Calculated properties

GGA-PBEsol run on Sr2PbSnO6 in P21/c, (010) surface, 8.8 Å film finished: surface energy = 1.08 J/m²
LDA run on InVSe2 (indium vanadium selenide) in No. 187, (11-20) face, 6.6 Å thin film (remark: doubtful: it includes the strain energy of another functional's geometry) finished: surface energy = 0.98 J/m²